First-principles data

compound & symmetry & method & formation enthalpy [eV atom⁻¹] \\
\hline
cubic PuP2H8Cl6 & Fm-3m & r2SCAN+rVV10 & -0.86 \\
orthorhombic Co3Cr3B4 & Amm2 & r2SCAN meta-GGA & -0.25 \\
CaPd10P3 & Fm-3m & r2SCAN meta-GGA & -0.62 \\
monoclinic AgV2P3O11 & C2/c & r2SCAN+U & -2.36 \\
CsAgCl4 & C2/c & r2SCAN+rVV10 & -1.16 \\
orthorhombic Sn2RhY3 & Pnma & r2SCAN meta-GGA & -0.91 \\
monoclinic InSe2H & Cc & r2SCAN+rVV10 & -0.42 \\
rhombohedral PtIrBa3 & R-3m & r2SCAN+rVV10 & -0.49 \\
trigonal Mo2TbRbO8 & P-3m1 & r2SCAN meta-GGA & -2.61 \\
tetragonal Ga3Rh4MgCa2 & P-4m2 & r2SCAN meta-GGA & -0.69 \\
rhombohedral SnBi3Rb3S8 & R-3m & r2SCAN+rVV10 & -0.84 \\
hexagonal La4SrSi3O13 & P6_3 & r2SCAN meta-GGA & -3.56 \\
tetragonal PdV & P4/mmm & r2SCAN meta-GGA & -0.22 \\
orthorhombic AlRhY & Pnma & r2SCAN meta-GGA & -0.94 \\
CaLaSn6 & P4/mmm & r2SCAN meta-GGA & -0.46 \\
tetragonal Pd3MgCe2Si4 & P-4m2 & r2SCAN meta-GGA & -0.82 \\
orthorhombic Zn3Rh2Sr & Cmcm & r2SCAN meta-GGA & -0.45 \\
tetragonal BiFe13Pr6 & I4/mcm & r2SCAN meta-GGA & -0.10 \\
tetragonal EuK2P4O12 & I-4 & r2SCAN meta-GGA & -2.58 \\
BaPt2Cd4 & P42/mnm & r2SCAN meta-GGA & -0.55 \\
Li5NpN4 & Immm & r2SCAN meta-GGA & -0.83 \\
Cs2KLuF6 & Fm-3m & r2SCAN meta-GGA & -3.59 \\
monoclinic Al2Zn7Ag3 & P2/m & r2SCAN meta-GGA & 0.06 \\
monoclinic Pt3IrB2 & C2/m & r2SCAN meta-GGA & -0.24 \\